Simulation summary

Task: estimate the PBEsol result for RuMn2Al3 [P4/mmm].
Answer: average volume per atom 12.8 Å^3/atom